PBEsol on HSE06 geometries run on baddeleyite (ZrO₂), Sr-C pair (Sr_{Zr}–C_{O}), charge -1, spin 1/2, on the O site with 3 Zr at a mean 2.09 Å, about C1 symmetry, nucleus: O with 3 Zr at 2.04 to 2.16 Å, 2.73 Å from the atom with the most spin finished: ¹⁷O hyperfine coupling (A_xx + A_yy + A_zz)/3 = -6.89 MHz, uniaxial hyperfine constant b of the oxygen-17 nucleus (A∥ = a + 2b) = -4.23 MHz, N↑ − N↓ in the atom's Voronoi cell = 0.036 electrons
PBEsol on HSE06 geometries run on monoclinic HfO₂, Ti-Lu pair (Ti_{Hf}–Lu_{Hf}), charge +1, spin 1, about C1 symmetry, nucleus: O with 1 Ti at 1.82 Å, 1 Hf at 2.20 Å and 1 Lu at 2.26 Å, 2.59 Å from the atom with the most spin finished: ¹⁷O hyperfine coupling (A_xx + A_yy + A_zz)/3 = -3.86 MHz, uniaxial hyperfine constant b of the oxygen-17 nucleus (A∥ = a + 2b) = -9.45 MHz, ¹⁷O NQCC = -2.18 MHz, N↑ − N↓ in the atom's Voronoi cell = 0.127 electrons
HSE06 run on sapphire (Al₂O₃), La-La pair (La_{Al}–La_{Al}), charge -1, spin 1/2, about C1 symmetry, nucleus: O with 3 Al at 1.79 to 1.98 Å and 1 La at 2.20 Å, 2.2 Å from the atom with the most spin finished: ¹⁷O hyperfine coupling (A_xx + A_yy + A_zz)/3 = -44.3 MHz, uniaxial hyperfine constant b of the oxygen-17 nucleus (A∥ = a + 2b) = -6.18 MHz, ¹⁷O NQCC = 3.74 MHz, EFG asymmetry (V_xx − V_yy)/V_zz = 0.74, N↑ − N↓ in the atom's Voronoi cell = 0.095 electrons, N_s↑ − N_s↓ in the atom's PAW sphere = 0.005 electrons